* α-cristobalite SiO2(101) surface with 4.9 single silanol groups per nm², band of the O-H stretch of hydrogen-bonded OH bonded to La and Si (the lower in wavenumber of 2 such; one mode per cell) at the reacting site before the step La-O-H* + Hf(NMe2)4 → La-O-Hf(NMe2)3* + HNMe2 (earlier: LaCp3 binds at O-H and loses Cp as CpH, then H2O replaces the grafted group's Cp with OH, releasing CpH (twice)), 1.6 nm² cell: r2SCAN+rVV10 (remark: other bonds also changed, which the equation doesn't show) ⟨d⟩ of the stretching bonds 1.006 Å, interatomic force constant along the bond axis, from the Cartesian Hessian 31.3 eV/Å², H···O H-bond distance 1.68 Å